{"formula": "orthorhombic SnZr2", "sg": "Pnma, #62", "xc": "HISS", "near-Fermi-level density of states (DOS, window half-width ≈ 0.4 eV) [states/eV per atom]": 0.605}
{"formula": "FeCoNi4S8", "sg": "I-4m2", "xc": "rev-vdW-DF2", "near-Fermi-level density of states (DOS, window half-width ≈ 0.4 eV) [states/eV per atom]": 0.547}
{"formula": "cubic PtMn3", "sg": "Pm-3m, #221", "case": "Li-for-Mn substitution, 1 out of 24", "xc": "r2SCAN", "near-Fermi-level density of states (DOS, window half-width ≈ 0.4 eV) [states/eV per atom]": 0.932, "DOS spin polarization near EF [%]": 2.65, "maximum atom-resolved spin moment [μ_B]": 3.649}
{"formula": "tetragonal AuCoSr2N", "sg": "P4/mmm, #123", "case": "neutral Co-on-Au antisite, 30 atoms per supercell", "xc": "r2SCAN", "remark": "doubtful: the cells may be in different spin or electronic states, so their differences needn't come from the stated change", "near-Fermi-level density of states (DOS, window half-width ≈ 0.4 eV) [states/eV per atom]": 0.440}
{"formula": "rhombohedral La8AsTe4S3", "sg": "R-3m, #166", "case": "neutral missing La atom (next to 1 As, 2 S and 3 Te), 32 atoms per supercell", "xc": "vdW-DF3-opt2", "near-Fermi-level density of states (DOS, window half-width ≈ 0.4 eV) [states/eV per atom]": 0.457}
{"formula": "orthorhombic Al3Ag4", "sg": "Fmmm, #69", "xc": "r2SCAN", "near-Fermi-level density of states (DOS, window half-width ≈ 0.4 eV) [states/eV per atom]": 0.245}
{"formula": "orthorhombic NiRh4Sr2Sb3", "sg": "C222, #21", "xc": "HISS", "near-Fermi-level density of states (DOS, window half-width ≈ 0.4 eV) [states/eV per atom]": 0.432, "maximum atom-resolved spin moment [μ_B]": 0.960}
{"formula": "VTaO4", "sg": "I-4m2", "case": "neutral Ta vacancy, 30-atom cell", "xc": "r2SCAN", "near-Fermi-level density of states (DOS, window half-width ≈ 0.4 eV) [states/eV per atom]": 0.145, "DOS spin polarization near EF [%]": 90.10, "net spin magnetisation per cell [μ_B]": 5, "maximum atom-resolved spin moment [μ_B]": 1.623}